DFT results

According to DFT (r2SCAN), Ni2PdSi2 (C2/m, no. 12) has a mean interband ε2 from 800 to 2500 nm of 35.